Simulation summary

crystal & case & theory & remark & out-of-plane IR intensity per cell [km/mol] \\
\hline
α-quartz SiO2(10-10) with 7.6 vicinal silanols per nm² & band of the torsion of OH bonded to Si (mixed with the motion of the slab's own bonds; skeletal bend at Si bonded to four O; 5 modes per cell), 1.3 nm² cell & rev-vdW-DF2 & not checked against measurements; less sure, as it couples to atoms that were held & 14 \\
H-terminated Si(110) (apart from the reaction site) & band of the antisymmetric Si-H stretch of SiH3 bonded to Si (one mode per cell) at the reacting site after the step SiH3Cl(g) → SiH3* + Cl* (at two bonded surface atoms (bare Si and bare Si)), 1.3 nm² cell & r2SCAN+rVV10 & not checked against measurements; this method's intensities are noisy on Si and Ge, and weak ones by twofold or more; the product may have lower forms & 5.3 \\
β-Si3N4(0001) with 6.0 NH2 and 6.0 NH per nm² & band of the N-H stretch of hydrogen-bonded NH2 bonded to two Si (the lower in wavenumber of 2 such; one mode per cell) at the reacting site before the step N-MoCl4* + NH3 → N-MoCl3(NH2)* + HCl (earlier: MoCl5 binds at N-H and loses Cl as HCl; one surface proton had also moved), 1.5 nm² cell & r2SCAN+rVV10 & not checked against measurements & 15 \\